{"compound": "Ga4NiPt2Y", "space_group": "R-3m, no. 166", "method": "r2SCAN", "DOS near EF (about ±0.2 eV) [states/eV per atom]": 0.398}
{"compound": "Sn3Si6C", "space_group": "Imm2, no. 44", "method": "r2SCAN", "remark": "doubtful: the k-mesh, or the interpolation on it, may be too coarse", "DOS near EF (about ±0.2 eV) [states/eV per atom]": 0.121}
{"compound": "A15 AuV3", "space_group": "Pm-3n, no. 223", "system": "under uniaxial strain of +1% in the [001] direction, other dimensions fixed", "method": "AM05", "DOS near EF (about ±0.2 eV) [states/eV per atom]": 1.813}
{"compound": "Fe3Al", "space_group": "Fm-3m", "system": "-0.75% uniaxial strain along [110]", "method": "HSE06", "DOS near EF (about ±0.2 eV) [states/eV per atom]": 0.471, "spin polarization ratio near the Fermi energy [%]": -49.43, "largest single-site spin moment (m_max) [Bohr magnetons]": 2.877, "measured": "unstrained Fe3Al (DO3, Fm-3m): ordered moment = 2.18 μB (for Fe, 300 K, Fe_II site, spin moment, corrected to perfect atomic order)"}
{"compound": "Al3Co3Ti2", "space_group": "P4mm, no. 99", "method": "PBEsol", "DOS near EF (about ±0.2 eV) [states/eV per atom]": 0.596}
{"compound": "Ag3AlS4", "space_group": "I-42m", "system": "on the lattice of Cu3AlS4", "method": "BLYP", "DOS near EF (about ±0.2 eV) [states/eV per atom]": 0.588}
{"compound": "AuAg4", "space_group": "I4/mmm", "method": "HSE06", "DOS near EF (about ±0.2 eV) [states/eV per atom]": 0.202}
{"compound": "PdNi2In", "space_group": "P4/mmm", "system": "+1% biaxial strain in the (001) plane", "method": "PBEsol", "DOS near EF (about ±0.2 eV) [states/eV per atom]": 1.034, "avg. Fermi velocity vF [10⁵ m/s]": 2.451, "spin polarization ratio near the Fermi energy [%]": -39.70, "largest single-site spin moment (m_max) [Bohr magnetons]": 0.260, "strain energy per atom [meV atom⁻¹]": 1.334, "average of the two in-plane principal stresses (tension taken as positive) [GPa]": 1.483}